Crystal & System & Functional & Remark & Isotropic ¹³⁹La hyperfine coupling a [MHz] & Axial ¹³⁹La hyperfine coupling b (A∥ = a + 2b) [MHz] \\
\hline
hexagonal lanthanum oxide & defect pair of a Sr substitutional on La and a Hf substitutional on La (Sr_{La}–Hf_{La}), charge +1, spin 1/2, about C1 symmetry, nucleus: La with 7 O at 2.33 to 2.75 Å, 2.66 Å from the atom with the most spin & HSE06 & a lower, rearranged state exists; the isotropic part lacks core polarization & 7.16 & 17.5 \\